{"compound": "Mg3Zr2", "space_group": "R-3m", "method": "GGA-PBEsol", "volume [Å³ per atom]": 23}
{"compound": "MgCu2Ga", "space_group": "P4/mmm", "method": "HISS", "calculated band gap [eV]": 0.0}
{"compound": "SbInSe2Te", "space_group": "Cm", "system": "on the lattice of SbGaSe2Te", "method": "rVV10", "calculated band gap [eV]": 0.0}
{"compound": "ZrSnNi4", "space_group": "F-43m", "system": "at 2.5 GPa", "method": "r²SCAN", "remark": "without LO-TO splitting", "highest zone-center phonon [cm⁻¹]": 359}